DFT results

With HSE06 hybrid DFT, we obtain for a nanosheet of orthorhombic Al2ZnP2I2 (Fmm2) (1 monolayer) (remark: doubtful: the k-points may have missed a band edge, or a crossing of bands) an E_vac − E_VBM of 5.5 eV.